Computed values

thermal ALD of W on W(110) from W(CH3)6, then O2, then CH3OH, doses: 10 Pa for 2 s then 100 Pa for 10 s then 100 Pa for 10 s, with 5 s purges
functional: a mean-field microkinetic model on rev-vdW-DF2 (worse than guessing on published processes)
remark: this model missed its lab check; the model has no sink for the precursor's carbon, so any that stays limits growth; saturation is unsure, as dense layers rebuild the surface; self-limited growth
net W loading per cycle at T = 100 °C: 1.7 atoms/nm²
net W loading per cycle at T = 400 °C: 0.29 atoms/nm²